With r²SCAN+D3(BJ), we obtain for a two-dimensional crystal of Ga₂TeSe a formation energy of -0.5 eV atom⁻¹.

With PBE, we obtain for Pd₂GeSi (#26) a density of states within about 0.4 eV of the Fermi energy of 0.280 states/eV per atom.

With PBE+D3(BJ), we obtain for a sheet of GaSe (two layers, parallel, Se over a hollow) a VBM depth below vacuum of 5.5 eV.

Calculations on InAlAsP (#25) with PBE yield a calculated energy band gap of 1.1 eV.